ScNiRu2Ga4 (R-3m)
functional: r2SCAN
electronic density of states at the Fermi level N(EF): 0.31 per eV per atom

rhombohedral AcIBrF (R3m)
functional: r2SCAN+rVV10
6d-projected electron count per Ac site in the occupied bands: 1.3
Ac 6d-band center vs. VBM (occupied states): -2.83 eV
5f-projected electron count per Ac site in the occupied bands: 0.4
Ac 5f-band center vs. VBM (occupied states): -2.57 eV
5p-projected electron count per I site in the occupied bands: 5.2
I 5p-band center vs. VBM (occupied states): -0.86 eV

trigonal Ta3SBr6Cl (P3m1)
functional: r2SCAN+rVV10
EFG tensor eigenvalue Vzz for Ta: -20.6 ×10²¹ V/m²
asymmetry parameter of the electric field gradient at Ta: 0.01
absolute value of eQV_zz/h at the tantalum nucleus: 1579 MHz
maximum tantalum nuclear quadrupole resonance (NQR) frequency: 338 MHz
EFG tensor eigenvalue Vzz for S: -1.14 ×10²¹ V/m²
asymmetry parameter of the electric field gradient at S: 0.00

tetragonal Ta4Fe5Zn (P4/mmm)
functional: r2SCAN
average Bader charge of Ta: 0.86 e
average Bader charge of Fe: -0.66 e
average Bader charge of Zn: -0.12 e

triclinic CaZnFe(AsO4)2(O2) (P-1)
functional: r2SCAN+U
site-averaged Fe spin moment (incl. induced contributions): 4 μ_B

orthorhombic Mo4N3 (Imm2)
functional: r2SCAN
average imaginary part of the interband relative permittivity (800–2500 nm): 41

Rb2PbZn2S4 (C2/m)
functional: HSE06
computed min. direct gap: 2.53 eV
computed SOC-corrected band gap: 2.07 eV
computed lowest direct bandgap including spin-orbit interaction: 2.32 eV

Sc2AlN (C2/c)
functional: r2SCAN
resistivity–mean free path product along the worst axis: 103 ×10⁻¹⁶ Ω m²

orthorhombic Bi2CuScS5 (Cmc21)
functional: r2SCAN
band gap pressure coefficient: -36.4 meV/GPa
computed band-gap deformation potential dE_g/d ln V: 0.77 eV
computed dE_g^dir/d ln V: 0.77 eV
bulk modulus −V(∂P/∂V): 21.2 GPa

hexagonal LaTiGe3 (P63/mmc)
functional: r2SCAN
electronic density of states at the Fermi level N(EF): 0.25 per eV per atom

tetragonal TiNiRhIn (I-4m2)
functional: r2SCAN
λ_dip (reflectance): 480 nm
reflectance at the dip minimum: 49 %

orthorhombic Sc3P2 (Pnma)
functional: r2SCAN
unscreened Drude ħω_p: 1.90 eV
minimum unscreened ħω_p over polarizations: 1.36 eV
lowest-energy plasmon: 17.04 eV
solar-weighted absorptance of an optically thick sample: 57 %
luminous transmittance of a 10 nm thick film: 51 %
spectral width of the indefinite-permittivity range: 0.00 eV

trigonal CsInNpCl6 (P312)
functional: r2SCAN+U
mean atomic volume: 40 A^3/atom

trigonal Ag3ZnGa6 (P-3m1)
functional: r2SCAN
resistivity–mean free path product along the worst axis: 15.6 ×10⁻¹⁶ Ω m²

orthorhombic NiGeTe (Pmn21)
functional: r2SCAN
bulk modulus B: 96 GPa

tetragonal Cu2MnSnTe4 (I-42m)
functional: HSE06
computed min. direct gap: 0.81 eV

tetragonal V5Cr4Ni (P4/mmm)
functional: r2SCAN
imaginary dielectric function ε2 (interband only) at 0.5 eV: 77
imaginary dielectric function ε2 (interband only) at 0.75 eV: 38
imaginary dielectric function ε2 (interband only) at 1 eV: 29
imaginary dielectric function ε2 (interband only) at 1.25 eV: 23
imaginary dielectric function ε2 (interband only) at 1.5 eV: 20
imaginary dielectric function ε2 (interband only) at 2 eV: 23

CrTi2Se6 (C2/m)
functional: r2SCAN+rVV10
absolute value of eQV_zz/h at the titanium nucleus: 15.7 MHz
maximum titanium nuclear quadrupole resonance (NQR) frequency: 3.36 MHz

tetragonal Ca5Cu3 (I4/mcm)
functional: r2SCAN
R(450 nm): 58 %
R(550 nm): 68 %
R(633 nm): 72 %
R(650 nm): 73 %

Ti2Rh9Zn (P4/mmm)
functional: r2SCAN
intraband plasma frequency: 5.01 eV
root-mean-square Fermi velocity: 3.65 ×10⁵ m/s
electrical resistivity times electron MFP: 8.21 ×10⁻¹⁶ Ω m²
minimum plasma frequency: 4.29 eV
maximum plasma frequency: 5.34 eV
ρ × λ (best axis): 7.37 ×10⁻¹⁶ Ω m²

tetragonal Ca2Pd4Ge3Sb (P-4m2)
functional: r2SCAN
spectral width of the indefinite-permittivity range: 0.00 eV
average imaginary part of the interband relative permittivity (800–2500 nm): 36

monoclinic MgMo6Te6 (C2/m)
functional: r2SCAN+rVV10
elastic constant C44: 13.1 GPa
elastic constant C55: 21.2 GPa
elastic constant C66: 11.4 GPa
elastic constant C15: 8.4 GPa
elastic constant C25: 4.0 GPa
elastic constant C35: 8.0 GPa

KBiZnSe3 (P21/m)
functional: r2SCAN+rVV10
EFG tensor eigenvalue Vzz for K: -0.33 ×10²¹ V/m²
asymmetry parameter of the electric field gradient at K: 0.10
absolute value of eQV_zz/h at the potassium nucleus: 0.475 MHz
maximum potassium nuclear quadrupole resonance (NQR) frequency: 0.238 MHz
EFG tensor eigenvalue Vzz for Bi: -9.58 ×10²¹ V/m²
asymmetry parameter of the electric field gradient at Bi: 0.33

URuGa (P-62m)
functional: r2SCAN
4s-projected electron count per Ga site in the occupied bands: 1.0
EF-referenced center of mass of the occupied Ga 4s partial DOS: -6.66 eV
4p-projected electron count per Ga site in the occupied bands: 1.9
EF-referenced center of mass of the occupied Ga 4p partial DOS: -2.81 eV

orthorhombic MgScGaS4 (Imma)
functional: r2SCAN
electron band mass: 0.28 m_e

GeO2 (I-42d)
functional: HSE06
computed min. direct gap: 6.05 eV
computed SOC-corrected band gap: 5.78 eV
lab value: GeO2 (amorphous): optical gap 5.6 eV (absorption edge, fused glass); GeO2 (rutile, P42/mnm): band gap 4.68 eV

rhombohedral Sc4Pd2AuGa (R-3m)
functional: r2SCAN
λ_dip (reflectance): 420 nm
reflectance at the dip minimum: 29 %

monoclinic CaCoP4O12 (C2/c)
functional: r2SCAN+U
EFG tensor eigenvalue Vzz for Ca: -1.65 ×10²¹ V/m²
asymmetry parameter of the electric field gradient at Ca: 0.91
absolute value of eQV_zz/h at the calcium nucleus: 1.63 MHz
maximum calcium nuclear quadrupole resonance (NQR) frequency: 0.318 MHz
EFG tensor eigenvalue Vzz for Co: 9.17 ×10²¹ V/m²
asymmetry parameter of the electric field gradient at Co: 0.72

LiAm2O3 (Immm)
functional: r2SCAN
nearest-neighbour Li–O distance: 1.87 Å
nearest-neighbour Am–O distance: 2.41 Å

triclinic ZnPuF6·3H2O (P-1)
functional: r2SCAN+U
m(Pu): 3.56 μ_B

monoclinic CHN5O3 (Cc)
functional: r2SCAN+rVV10
mean atoms-in-molecules (AIM) basin volume for C: 5.7 Å3
mean atoms-in-molecules (AIM) basin volume for H: 1.5 Å3
mean atoms-in-molecules (AIM) basin volume for N: 10.4 Å3
mean atoms-in-molecules (AIM) basin volume for O: 15.3 Å3

rhombohedral FeSn3(PO4)6 (R3)
functional: r2SCAN+U
average Bader charge of Fe: 2.08 e
average Bader charge of Sn: 2.80 e
average Bader charge of P: 3.92 e
average Bader charge of O: -1.42 e